Crystal; Symmetry; Case; Method; Result
K-Au compound KAu5; P6/mmm, No. 191; -; DFT (r2SCAN); "phonon-limited resistivity at 300 K along the best direction in r2SCAN 6.89 μΩ cm; ratio of the highest to the lowest resistivity by direction in r2SCAN 2.38; phonon-limited resistivity at 77 K by Ziman's formula in r2SCAN 2.58 μΩ cm; rise of the phonon-limited resistivity with temperature at 300 K in r2SCAN 0.339 % per K; Drude lifetime of the electrons at 300 K in r2SCAN 14.0 fs; plasma energy in r2SCAN 5.58 eV"
TmHF2; Pnma, No. 62; -; DFT (r2SCAN); "shear modulus 45.5 GPa; Young's modulus 117 GPa"
BaMgCdAs2; Cmme; carriers: both; hybrid DFT (HSE06); "electron mass in HSE06, in the lightest direction 0.24 mₑ; electron mass in HSE06, in the heaviest direction 1.53 mₑ; assured density-of-states mass of the electrons in HSE06 0.44 mₑ; complexity factor of the electrons in HSE06 1.4; assured complexity factor of the electrons in HSE06 1.4; least vertical distance from the electrons' band to the next, near its edge, in HSE06 0.37 eV"
Ta4Os2C (tantalum osmium carbide); Fd-3m, No. 227; -; DFT (r2SCAN); "shear modulus 117 GPa; Young's modulus 310 GPa"
CaPdO2 (calcium palladium oxide); C2/m, No. 12; temperature: 300; Boltzmann equation in PET-MAD, on a structure that the potential relaxed and DFT didn't; "share of the lattice thermal conductivity that is tunnelling between modes at 300 K by the Boltzmann equation in a learned potential 0.60 %; share of the heat-carrying phonons' scattering that is by four-phonon collisions at 300 K by the Boltzmann equation in a learned potential 4.8 %; free path beyond which half of the heat is carried at 300 K by the Boltzmann equation in a learned potential 44.1 nm; lattice thermal conductivity along a at 300 K by the Boltzmann equation in a learned potential 10.33 W/(m K); lattice thermal conductivity along b at 300 K by the Boltzmann equation in a learned potential 37.33 W/(m K); lattice thermal conductivity along c at 300 K by the Boltzmann equation in a learned potential 15.06 W/(m K)"
Sr-Cu-Al compound SrCu2Al; P63/mmc, No. 194; -; DFT (r2SCAN); volume 21.1 Å³ per atom
Ta8WOsSb2 (tantalum tungsten osmium antimonide); Pmm2, No. 25; -; r2SCAN+rVV10; bulk modulus 226 GPa
Sc2O2Te; C2/c, No. 15; -; DFT (r2SCAN); energy above competing phases 15 meV/atom